Calculated properties

## hydroxylated α-Al2O3(0001), with 5.1 terminal OH and 5.1 bridging OH per nm², Si atom (in ClH2Si; bonded to 2 H and Cl, and to O of the surface) of reacted SiH2Cl2 (split into ClH3OSi (with OH from the slab, with no bond to the surface) and Cl (on Al)), coverage 0.73 per nm²
HSE06 ΔSCF on r2SCAN+rVV10 geometries results
remark: its lab check passed, but had no case like this; other products may be lower
BE(Si 2p3/2) relative to E$_{vac}$ of the surface prior to adsorption (single-line experimental calibration): 107.51 eV

## bare C54-TiSi2(001), surface Si atom (bonded to 3 Si and 4 Ti, and to Al of the adsorbate; 0.5 Å below the adsorbate-free surface's top heavy atom) beside reacted AlMeCl2 (inserted into a surface bond), coverage 0.64 per nm²
RPBE ΔSCF on r2SCAN+rVV10 geometries results
remark: its lab check passed, but had no case like this; the thin slab distorts; the surface is metastable, as it has a lower form; other products may be lower
BE(Si 2p3/2) relative to the Fermi edge with single-line experimental calibration: 99.14 eV
Si 2p3/2 chemical shift referenced to the substrate's own Si 2p3/2 line: 0.06 eV

## hydroxylated MgO(111) surface with 13.1 bridging OH groups per nm², Si atom (in SiH2; bonded to 2 H, and to 2 O of the surface) of reacted SiH2Cl2 (split into SiH2 (on O) and 2 × Cl (with no bond to the surface)), θ = 1.09 nm⁻²
HSE06 ΔSCF on r2SCAN+rVV10 geometries results
remark: its lab check passed, but had no case like this; other products may be lower
BE(Si 2p3/2) relative to E$_{vac}$ of the surface prior to adsorption (single-line experimental calibration): 104.75 eV

## clean Si$_{0.5}$Ge$_{0.5}$(100)-p(2×2) with buckled dimers, surface Si atom (bonded to Si and 2 Ge, and to O of the adsorbate; 0.6 Å below the adsorbate-free surface's top heavy atom) beside intact adsorbed O2, θ = 0.82 nm⁻²
HSE06 ΔSCF on r2SCAN+rVV10 geometries results
remark: one random arrangement of the alloy; at best metastable, as a reacted form is lower
BE(Si 2p3/2) relative to E$_{vac}$ of the surface prior to adsorption (single-line experimental calibration): 104.58 eV
Si 2p3/2 chemical shift referenced to the substrate's own Si 2p3/2 line: 0.36 eV